First-principles data

compound; space group; system; method; remark; surface energy σ [J/m^2]
Ni13Pt11; I4/mmm; (105) surface; DFT (r2SCAN); -; 2.02
NaNbTe2; #194; (10-13) face; DFT (r2SCAN); perhaps lowered by a distortion; 0.53
Cd2SiO4; #62; (010) face; DFT (r2SCAN); -; 0.86
TiTa2N3; #194; (10-12) face; DFT (r2SCAN); -; 2.39
Y2Pd6B; #225; (111) face; DFT (r2SCAN); -; 1.23
Ni5AlGe3; #193; (0001) face, spin polarisation off; DFT (r2SCAN); -; 1.05
Ni14Pd2B; #139; (110) face; DFT (r2SCAN); -; 2.14
CuGa2AsTe2; #119; (116) face; r²SCAN+rVV10; -; 0.59
Ag2HfO3; P31m; (11-21) surface; DFT (r2SCAN); -; 0.89
TaB; Cmcm; (130) surface; DFT (r2SCAN); -; 3.68
ThMn2Pt3Sb3; #44; (100) face; DFT (r2SCAN); -; 0.97
Gd3GeO5N; #36; (110) face; DFT (r2SCAN); -; 1.11